Task: estimate the ωB97M-V//ωB97X-D3(BJ) result for neutral loss of NH2 on electron ionization of gaseous SnCl2(NH2)2 (products: SnCl2(NH2)⁺ + NH2 + 2 e⁻) (remark: not checked against measurements).
Answer: thermochemical onset at 0 K 11.04 eV